Calculated properties

PdInSn2 (space group P21/m) was studied in DFT-r2SCAN, where its states at the Fermi level equals 0.41 per eV per atom.
Within r²SCAN+U, cubic perovskite lanthanum manganite is found to have a states at the Fermi level of 0.098 per eV per atom.
Within r²SCAN+rVV10, As8Te3 (space group R-3m) is found to have a states at the Fermi level of 0.076 per eV per atom.
Within DFT-r2SCAN, CoRh2Ga3 (space group P4/mmm) is found to have a states at the Fermi level of 0.28 per eV per atom.
Within DFT-r2SCAN, trinickel tetraselenide (space group P-1) is found to have a states at the Fermi level of 0.37 per eV per atom.
MgSn3 (space group I4/mmm) was studied in DFT-r2SCAN, where its states at the Fermi level equals 0.49 per eV per atom.
CaMgAu6 (space group P4/mmm) was studied in DFT-r2SCAN, where its states at the Fermi level equals 0.33 per eV per atom.
Sc2CoPt (space group P4/mmm) was studied in DFT-r2SCAN, where its states at the Fermi level equals 0.38 per eV per atom.
Rb2CaNpO6 (space group Fm-3m) was studied in DFT-r2SCAN, where its states at the Fermi level equals 0.91 per eV per atom.
Within DFT-r2SCAN, EuPd2As2 (space group I4/mmm) is found to have a states at the Fermi level of 0.49 per eV per atom.
TiAu4Zn (space group C2/m) was studied in DFT-r2SCAN, where its states at the Fermi level equals 0.35 per eV per atom.
Y6Fe2Pd (space group Immm) was studied in DFT-r2SCAN, where its states at the Fermi level equals 0.81 per eV per atom.
Within r²SCAN+rVV10, Cs2UNpS4 (space group P2/m) is found to have a states at the Fermi level of 0.17 per eV per atom.
Within DFT-r2SCAN, Ni4PdAl5 (space group P4/mmm) is found to have a states at the Fermi level of 0.38 per eV per atom.
Within DFT-r2SCAN, Hf3Ti3NiSb2 (space group P-62m) is found to have a states at the Fermi level of 0.45 per eV per atom.
Sc5Ir2Ga5 (space group Immm) was studied in DFT-r2SCAN, where its states at the Fermi level equals 0.61 per eV per atom.